* hydroxylated m-ZrO2(-111) slab with 4.5 bridge-bonded OH per nm² of surface, surface Zr atom (bonded to 6 O, and to N of the adsorbate; 1.7 Å below the adsorbate-free surface's top heavy atom) beside the adsorbed product of the step OH* + aniline → NHPh* + H2O, at a coverage of 0.75/nm²: r2SCAN on r2SCAN+rVV10 geometries (remark: the product may have lower forms) ground-state Bader charge of Zr 2.61 e, Bader charge of Zr with the core hole (hole charge included) 2.62 e
* Rh(111) (clean surface), Zr atom (bonded to 3 N and 5 C) of intact adsorbed ZrCp(NMe2)3, at a coverage of 1.01/nm²: r2SCAN on r2SCAN+rVV10 geometries ground-state Bader charge of Zr 2.15 e, Bader charge of Zr with the core hole (hole charge included) 1.85 e, core-hole-induced increase in the adsorbate's Bader electron count (overestimates CT) 1.00